Simulation summary

## Sr2NbZrO6 (P4/mmm)
SevenNet-l3i5 (machine-learned potential) results
lowest optical phonon at the zone centre (negative if imaginary): -36.35 cm⁻¹

## ordered Hf0.5Zr0.5SnS4 (P3m1), under biaxial strain of +1.6% in the (0001) plane
GLLB-SC results
hole mass (harmonic mean over directions): 0.727 m_e

## LiCu3 (I4/mmm)
DFT-PBEsol results
density of states within about 0.2 eV of the Fermi level: 0.311 states/eV per atom
mean Fermi velocity: 8.828 10⁵ m/s

## CdSnO2 (P4mm)
PET-OMat-S (machine-learned potential) results
remark: doubtful: the cell is unstable against strain in DFT
elastic constant C11: 40.04 GPa
elastic constant C12: 35.50 GPa
elastic constant C13: 0.69 GPa
elastic constant C33: 9.21 GPa
elastic constant C44: -21.37 GPa

## PtCoOSe (R3m)
PET-OMat-S (machine-learned potential) results
volume: 15.1 Å³/atom

## BaPbTi2O6 (P4/mmm)
DFT (r2SCAN) results
remark: doubtful: it includes the strain energy of another functional's geometry
energy of formation: -2.99 eV/atom

## YScAlN3 (P3m1)
DFT-PBE results
remark: doubtful: the gap is so narrow that the bands may be inverted
mean electron mass: 0.27 m_e

## SnSi3C2Ge2 (P3m1)
SCAN results
calculated band gap: 0.00 eV

## HfWMo2N4 (C2/m)
SevenNet-l3i5 (machine-learned potential) results
remark: without LO-TO splitting
top optical phonon: 534 cm-1

## ZrSSe (P2/m)
optB88-vdW results
calculated band gap: 0.35 eV
measured: ZrSSe (P-3m1): band gap 1.46 eV (single crystal, n-type, approximate)

## In2Sc5N7 (I-4m2)
DFT-PBEsol results
lattice constant a: 3.476 Å
lattice constant c: 33.79 Å
density: 4.495 g/cm³
mean distance to the nearest neighbour: 2.104 Å

## Y2O2Se (yttrium oxyselenide) (P-3m1)
DFT-PBE results
remark: without LO-TO splitting
top optical phonon: 445 cm-1

## SmLaRh2Pt2 (Imm2), under biaxial strain of -1.5% in the (001) plane
DFT-PBEsol results
density of states within about 0.2 eV of the Fermi level: 2.076 states/eV per atom
spin polarisation near the Fermi level: 75.32 %
largest spin moment on one atom: 5.395 μB
energy relative to the unstrained cell: 5.762 meV/atom
mean in-plane stress, positive in tension: -3.388 GPa

## IrCoGeSi (P21), +1.5% uniaxial strain along [100], other dimensions held
DFT-PBE results
mean distance to the nearest neighbour: 2.334 Å
shortest distance from Ge to its first shell of neighbours: 2.350 Å
longest distance from Ge to its first shell of neighbours: 3.027 Å

## Sc3V3N8 (P-6)
PET-OMAD-S (machine-learned potential) results
energy of formation: -1.14 eV/atom

## AgLi5AlSn (R3m), -1.6% strain applied along the [0001] axis
PET-OMAD-S (machine-learned potential) results
volume: 16.4 Å³/atom

## Hf4ZrSe10 (P-3m1)
HSE06@PBE results
calculated smallest direct gap: 2.153 eV

## ordered Hg0.5Zn0.5Te (R3m), applied [1-100]–[0001] shear of +3%
DFT (r2SCAN) results
calculated smallest direct gap: 0.253 eV

## SnSi11 (C2)
PET-OMat-S (machine-learned potential) results
energy of formation: 0.04 eV/atom

## Ba2CaAs2 (Cmc21), under biaxial strain of +3.6% in the (001) plane
DFT-PBEsol results
mean electron mass: 0.37 m_e

## GeTiCSn (P3m1)
DFT-PBE results
volume: 18.9 Å³/atom

## Pt2Si (diplatinum silicide) (I4/mmm), under biaxial strain of +1% in the (001) plane
PET-OMAD-S (machine-learned potential) results
lowest optical phonon at the zone centre (negative if imaginary): 153.0 cm⁻¹

## BrF3 (bromine(III) fluoride) (Cmc21)
GW (G₀W₀@PBE) results
calculated band gap: 5.30 eV

## Ag3AuCu2Sn2 (Amm2), under biaxial strain of -2.25% in the (001) plane
DFT-PBE results
calculated band gap: 0.00 eV